Calculated properties

crystal & symmetry & functional & result \\
\hline
SrAu$_{2}$Zn$_{2}$ & #139 & r²SCAN & Fermi-level DOS including spin-orbit effects 0.39 per eV per atom \\
YHf$_{3}$Al$_{8}$ & #160 & r²SCAN & Fermi-level DOS including spin-orbit effects 0.35 per eV per atom; cohesive energy per atom with spin-orbit coupling (SOC) 4.74 eV/atom \\
Y$_{2}$Re$_{3}$Al & #194 & r²SCAN & Fermi-level DOS including spin-orbit effects 0.60 per eV per atom \\
ScCoSn & #189 & r²SCAN & Fermi-level DOS including spin-orbit effects 0.41 per eV per atom \\